Computed values

Q: What does r2SCAN+rVV10 give for PbC12N4H10Cl2 (space group P-1)?
A: The bulk elastic modulus is 13 GPa.

Task: estimate the r²SCAN result for Ba6Ge2O (space group P2_1/c).
Answer: bulk elastic modulus 22 GPa

Task: estimate the r²SCAN result for A15 Zr3Au (space group Pm-3n).
Answer: bulk elastic modulus 124 GPa

Task: estimate the r2SCAN+U result for Ba3Fe2MoO9 (space group P-3m1).
Answer: bulk elastic modulus 144 GPa

Q: What does r²SCAN give for Zr3Ir2CuZnGa2 (space group Amm2)?
A: The bulk elastic modulus is 155 GPa.

Task: estimate the r²SCAN result for CaSc2O4 (space group Pnma).
Answer: bulk elastic modulus 158 GPa

Q: What does r²SCAN give for L12 UIr3?
A: The bulk elastic modulus is 274 GPa.

Q: What does r²SCAN give for Co2Ni2Ir5 (space group C2/m)?
A: The bulk elastic modulus is 283 GPa.